Computed values

optB86b-vdW on r²SCAN geometries run on Ti2AlC (P63/mmc), silver diffusing by the vacancy mechanism, on the Al sublattice, in a pair with one Al vacancy (remark: the same calculation in r2SCAN missed its lab check) finished: activation energy for diffusion with a frozen-in vacancy concentration = 0.70 eV
r2SCAN run on ruthenium aluminide (Pm-3m), iron diffusing by the vacancy mechanism, on the Ru sublattice, in a pair with one Ru vacancy (remark: this method missed its lab check; an upper bound) finished: activation energy for diffusion with a frozen-in vacancy concentration = 2.22 eV
PBEsol on r²SCAN geometries run on VN (P-6m2), Ru migration by the vacancy mechanism, on N's site, paired with a vacancy of N (remark: the same calculation in r2SCAN missed its lab check; an upper bound; a lower path may be missing) finished: activation energy for diffusion with a frozen-in vacancy concentration = 2.12 eV
PBEsol on r²SCAN geometries run on nickel monoaluminide (Pm-3m), titanium diffusing by the vacancy mechanism, on the Ni sublattice, in a pair with one Ni vacancy (remark: the same calculation in r2SCAN missed its lab check; an upper bound) finished: activation energy for diffusion with a frozen-in vacancy concentration = 2.54 eV
optB86b-vdW on r²SCAN geometries run on diniobium nitride (P-31m), silver diffusing by the vacancy mechanism, on the Nb sublattice, in a pair with one Nb vacancy (remark: the same calculation in r2SCAN missed its lab check) finished: activation energy for diffusion with a frozen-in vacancy concentration = 2.95 eV
RPBE on r²SCAN geometries run on molybdenum phosphide (P-6m2), ruthenium diffusing by the vacancy mechanism, on the Mo sublattice, in a pair with one Mo vacancy (remark: the same calculation in r2SCAN missed its lab check; a structure wasn't relaxed in its final electronic state; a saddle isn't fully relaxed) finished: activation energy for diffusion with a frozen-in vacancy concentration = 3.58 eV
RPBE on r²SCAN geometries run on scandium trialuminide (Pm-3m), niobium diffusing by the vacancy mechanism, on the Al sublattice, in a pair with one Al vacancy (remark: the same calculation in r2SCAN missed its lab check; sensitive to the numerical settings) finished: activation energy for diffusion with a frozen-in vacancy concentration = 1.21 eV
RPBE on r²SCAN geometries run on HfN (Fm-3m), Ni migration by the vacancy mechanism, on N's site, paired with a vacancy of N (remark: the same calculation in r2SCAN missed its lab check) finished: activation energy for diffusion with a frozen-in vacancy concentration = 2.96 eV
RPBE on r²SCAN geometries run on MoSi2 (I4/mmm), Ru migration by the vacancy mechanism, on Mo's site, paired with a vacancy of Mo (remark: the same calculation in r2SCAN missed its lab check; may not be converged with the cell's size; an upper bound) finished: activation energy for diffusion with a frozen-in vacancy concentration = 5.61 eV
RPBE on r²SCAN geometries run on titanium trialuminide (I4/mmm), zirconium diffusing by the vacancy mechanism, on the Al sublattice, in a pair with one Al vacancy (remark: the same calculation in r2SCAN missed its lab check; an upper bound) finished: activation energy for diffusion with a frozen-in vacancy concentration = 0.94 eV
optB86b-vdW on r²SCAN geometries run on tantalum disilicide (P6222), germanium diffusing by the vacancy mechanism, on the Si sublattice, in a pair with one Si vacancy (remark: the same calculation in r2SCAN missed its lab check) finished: activation energy for diffusion with a frozen-in vacancy concentration = 0.67 eV
PBEsol on r²SCAN geometries run on niobium carbide (Fm-3m), aluminum diffusing by the vacancy mechanism, on the C sublattice, in a pair with one C vacancy (remark: the same calculation in r2SCAN missed its lab check; the ideal crystal is unstable in this method) finished: activation energy for diffusion with a frozen-in vacancy concentration = 2.22 eV
r2SCAN run on zirconium nitride (Fm-3m), cobalt diffusing by the vacancy mechanism, on the N sublattice, in a pair with one N vacancy (remark: this method missed its lab check) finished: activation energy for diffusion with a frozen-in vacancy concentration = 2.96 eV
r2SCAN run on RuTi (Pm-3m), molybdenum diffusing by the vacancy mechanism, on the Ti sublattice, in a pair with one Ti vacancy (remark: this method missed its lab check) finished: activation energy for diffusion with a frozen-in vacancy concentration = 2.93 eV
r2SCAN run on cobalt disilicide (Fm-3m), tungsten diffusing by the vacancy mechanism, on the Co sublattice, in a pair with one Co vacancy (remark: this method missed its lab check; an upper bound; a lower path may be missing) finished: activation energy for diffusion with a frozen-in vacancy concentration = 1.55 eV
optB86b-vdW on r²SCAN geometries run on dititanium nitride (P42/mnm), aluminum diffusing by the vacancy mechanism, on the Ti sublattice, in a pair with one Ti vacancy (remark: the same calculation in r2SCAN missed its lab check) finished: activation energy for diffusion with a frozen-in vacancy concentration = 2.00 eV
RPBE on r²SCAN geometries run on copper dialuminide (I4/mcm), tantalum diffusing by the vacancy mechanism, on the Al sublattice, in a pair with one Al vacancy (remark: the same calculation in r2SCAN missed its lab check) finished: activation energy for diffusion with a frozen-in vacancy concentration = 0.74 eV
RPBE on r²SCAN geometries run on tungsten disilicide (I4/mmm), magnesium diffusing by the vacancy mechanism, on the Si sublattice, in a pair with one Si vacancy (remark: the same calculation in r2SCAN missed its lab check; may not be converged with the cell's size) finished: activation energy for diffusion with a frozen-in vacancy concentration = 0.83 eV
RPBE on r²SCAN geometries run on MoN (Pnma), Al migration by the vacancy mechanism, on Mo's site, paired with a vacancy of Mo, axes b < c < a (remark: the same calculation in r2SCAN missed its lab check; the perfect host can distort, which makes this less sure; a structure wasn't relaxed in its final electronic state) finished: activation energy for diffusion with a frozen-in vacancy concentration = 2.30 eV
RPBE on r²SCAN geometries run on TaC (Fm-3m), Mo migration by the vacancy mechanism, on Ta's site, paired with a vacancy of Ta (remark: the same calculation in r2SCAN missed its lab check; a lower path may be missing) finished: activation energy for diffusion with a frozen-in vacancy concentration = 4.73 eV
RPBE on r²SCAN geometries run on zirconium diboride (P6/mmm), ruthenium diffusing by the vacancy mechanism, on the Zr sublattice, in a pair with one Zr vacancy (remark: the same calculation in r2SCAN missed its lab check; may not be converged with the cell's size; an upper bound) finished: activation energy for diffusion with a frozen-in vacancy concentration = 4.31 eV
PBEsol on r²SCAN geometries run on Ti2AlN (P63/mmc), copper diffusing by the vacancy mechanism, on the Al sublattice, in a pair with one Al vacancy (remark: the same calculation in r2SCAN missed its lab check) finished: activation energy for diffusion with a frozen-in vacancy concentration = 0.86 eV
r2SCAN run on nickel monosilicide (Pnma), cobalt diffusing by the vacancy mechanism, Si-substitutional, in a pair with V_Si, axes chosen so that c > a > b (remark: this method missed its lab check; an upper bound) finished: activation energy for diffusion with a frozen-in vacancy concentration = 1.16 eV
PBEsol on r²SCAN geometries run on TiAlN2 (I41/amd), nickel diffusing by the vacancy mechanism, alloy with ordered site occupancy, diffusing atom at a N lattice site, forming a pair with a missing N atom (remark: the same calculation in r2SCAN missed its lab check) finished: activation energy for diffusion with a frozen-in vacancy concentration = 2.60 eV
r2SCAN run on TiC (Fm-3m), Ru migration by the vacancy mechanism, on C's site, paired with a vacancy of C (remark: this method missed its lab check) finished: activation energy for diffusion with a frozen-in vacancy concentration = 1.91 eV
PBEsol on r²SCAN geometries run on TiN (Fm-3m), Si migration by the vacancy mechanism, on N's site, paired with a vacancy of N (remark: the same calculation in r2SCAN missed its lab check) finished: activation energy for diffusion with a frozen-in vacancy concentration = 2.49 eV
PBEsol on r²SCAN geometries run on Ta2C (P-3m1), Co migration by the vacancy mechanism, on Ta's site, paired with a vacancy of Ta (remark: the same calculation in r2SCAN missed its lab check) finished: activation energy for diffusion with a frozen-in vacancy concentration = 2.27 eV
PBEsol on r²SCAN geometries run on niobium nitride (P-6m2), ruthenium diffusing by the vacancy mechanism, on the N sublattice, in a pair with one N vacancy (remark: the same calculation in r2SCAN missed its lab check; may not be converged with the cell's size; a lower path may be missing) finished: activation energy for diffusion with a frozen-in vacancy concentration = 1.35 eV
RPBE on r²SCAN geometries run on hafnium diboride (P6/mmm), copper diffusing by the vacancy mechanism, on the Hf sublattice, in a pair with one Hf vacancy (remark: the same calculation in r2SCAN missed its lab check; may not be converged with the cell's size; an upper bound) finished: activation energy for diffusion with a frozen-in vacancy concentration = 4.46 eV
r2SCAN run on Ti5Si3 (P63/mcm), Pt migration by the vacancy mechanism, on Ti's site, paired with a vacancy of Ti (remark: this method missed its lab check; a lower electronic state may exist) finished: activation energy for diffusion with a frozen-in vacancy concentration = 2.31 eV
RPBE on r²SCAN geometries run on tantalum nitride (P-6m2), ruthenium diffusing by the vacancy mechanism, on the Ta sublattice, in a pair with one Ta vacancy (remark: the same calculation in r2SCAN missed its lab check) finished: activation energy for diffusion with a frozen-in vacancy concentration = 2.31 eV
r2SCAN run on titanium disilicide (Fddd), rhodium diffusing by the vacancy mechanism, occupying the Ti lattice site, associated with a missing Ti atom, lattice constants in the order c > b > a (remark: this method missed its lab check; an upper bound) finished: activation energy for diffusion with a frozen-in vacancy concentration = 3.56 eV